Simulation summary

ordered Zr0.5Ti0.5S2 (space group P21/m), (010)-oriented surface, 3.7 Å thick by DFT-PBE -> ionisation energy 6.34 eV
BaSnS2, (010)-cut slab, thickness ~12 Å, Sr replacing the outermost Ba atoms by r²SCAN+rVV10 -> ionisation energy 4.20 eV
CuPt-ordered Ga2PAs (space group R3m), (11-20) surface, 6.0 Å film by HSE06@PBE -> ionisation energy 5.58 eV
ordered PbS0.5Se0.5 (space group P4/nmm), (100)-oriented surface, 4.3 Å thick by DFT-r2SCAN -> ionisation energy 4.97 eV